{"formula": "trigonal Ag6 Ca2 Zn1", "sg": "No. 164", "xc": "OFR2", "DOS within ~0.4 eV of EF [states/eV per atom]": 0.365}
{"formula": "tetragonal Co2 Ni3", "sg": "No. 139", "xc": "SevenNet-l3i5 (machine-learned potential)", "E_f [eV atom⁻¹]": -0.02}
{"formula": "(100)-oriented tetragonal Fe2 Mn1 Pt1 surface", "sg": "No. 139", "case": "7.2 Å thin film", "xc": "r²SCAN", "remark": "not the ground state; doubtful: it includes the strain energy of another functional's geometry", "surface energy [J/m2]": 2.04}
{"formula": "orthorhombic ordered ZrS0.5Se1.5", "sg": "No. 31", "case": "2D sheet, 2L", "xc": "HSE06+D3", "calculated Eg^dir [eV]": 1.258}
{"formula": "(001)-oriented orthorhombic Al5 Nb1 Ru6 surface", "sg": "No. 71", "case": "19.1 Å thin film", "xc": "r²SCAN+SOC", "remark": "doubtful: it includes the strain energy of another functional's geometry", "surface energy [J/m2]": 2.43}
{"formula": "1T-platinum(IV) selenide", "sg": "No. 164", "case": "Ga substituting for Pt (Ga_Pt), sublattice concentration 1/9", "xc": "r²SCAN+D3(BJ)", "DOS within ~0.4 eV of EF [states/eV per atom]": 0.199}
{"formula": "AuCu4", "sg": "I4/mmm", "xc": "r²SCAN+D4", "remark": "doubtful: it includes the strain energy of another functional's geometry", "E_f [eV atom⁻¹]": 0.01}
{"formula": "SnGe2SiSe8", "sg": "P2", "xc": "r²SCAN", "bulk modulus B0 [GPa]": 19}